First-principles data

compound & symmetry & case & theory & magnetic moment [μ_B/atom] & experiment \\
\hline
(11$\bar{2}$0)-oriented ZrCrCN surface & P3m1, No. 156 & 9.1 Å thin film & DFT (LDA) & 0.00 & - \\
Fe3Ni2 & C2/m & - & DFT-PBEsol & 1.82 & Fe0.6Ni0.4 (alloy, Fm-3m): saturation moment per atom = 1.82 μB \\